First-principles data

DFT-LDA run on CsUAuSe3 [Cmcm, No. 63], (110) face, 12.0-Å-thick slab finished: calculated VBM–CBM gap = 0.0 eV
DFT-LDA run on Mg2CdZn3S6 [P31m, No. 157] finished: calculated VBM–CBM gap = 2.0 eV
HSE run on CdSn5S6 [C2/m] finished: calculated VBM–CBM gap = 0.6 eV
GGA-PBEsol run on CrMn2Si [Fm-3m] finished: calculated VBM–CBM gap = 0.0 eV
HSE run on ScAgF4 [P21/c, No. 14], (010) face, 10.3-Å-thick slab finished: calculated VBM–CBM gap = 4.3 eV
HISS+SOC run on Ag2HgGeS3Se [Cm, No. 8], (010) face, 4.0-Å-thick slab finished: calculated VBM–CBM gap = 3.2 eV
HSE run on Ge3Si [Pmm2], (010) surface, 13.0 Å film, hydrogen-capped finished: calculated VBM–CBM gap = 1.0 eV
HISS run on ordered Mg0.2Hg0.8Se0.2Te0.8 [Imm2, No. 44], (100) face, 9.1-Å-thick slab finished: calculated VBM–CBM gap = 1.7 eV
DD-r2SCANH run on ScGaAlP3 [C222, No. 21] finished: calculated VBM–CBM gap = 2.3 eV
rVV10 run on As2OS2 [P1, No. 1], 2D sheet, 1L nanosheet finished: calculated VBM–CBM gap = 1.8 eV
evGW0@r2SCAN run on CuZn2BSe4 [C2, No. 5] finished: calculated VBM–CBM gap = 2.0 eV
GGA-PBEsol run on BaSn5Te6 [C2/m] finished: calculated VBM–CBM gap = 0.4 eV